DFT results

Crystal	Space group	Case	Theory	Result
In2GaPAs2	Imm2	Ti substituting for In (next to 4 As), 1 in 10	r²SCAN	largest local magnetic moment (spin contribution) 0.727 μ_B
cotunnite-type BaF2 (001) surface	-	16.0 Å thin film	HSE03	E_vac − E_CBM 0.76 eV